Calculated properties

formula & case & method & remark & result \\
\hline
amorphous SiO2 with a surface OH concentration of 4.1 × 10¹⁴ cm⁻² & etch step (*O)3Si(OH) + H2O(g) → (*O)2Si(OH)2 + *OH (H2O breaking the Si-O back bond, with a neighbouring group of the surface as the proton's relay), Si site, reactant r(Si-O) = 1.59, 1.62, 1.64, 1.65 Å, rupture of the 1.65 Å bond, A_cell = 1.45 nm² & rev-vdW-DF2//r2SCAN+rVV10 & r2SCAN+rVV10 missed its lab check on barriers; a higher saddle may lie on the way; one patch of a glass that a learned potential made; one site of one small amorphous model; the surface is metastable, as it has a lower form & activation barrier relative to the adsorbed reactants 1.39 eV; saddle-point energy relative to the separated-reactant asymptote 0.73 eV; activation energy of the reverse reaction 1.48 eV \\
H-passivated Si(111) & reaction GaCl3(g) + H* → GaCl2* + HCl(g) (exchange with a surface group; the two bonds swap partners) at a surface Si atom, 1.15 nm² supercell & rev-vdW-DF2//r2SCAN+rVV10 & not checked against measurements & activation barrier relative to the adsorbed state 1.25 eV; ΔETS with reactants at infinite separation as reference 0.71 eV; reverse barrier from the adsorbed products 0.86 eV; overall activation energy, largest rise from any state to a later one, with desorption included 1.25 eV \\